* monoclinic YAgBr4 (#12): r2SCAN+rVV10 cell volume per atom 30.2 Å³/atom